At the DFT-r2SCAN level, monoclinic NbO(PO4) [P21/c] (metal: Na) shows a cathodic limit vs. Na of 1.98 V and a first-step Na uptake capacity of 173 mAh/g.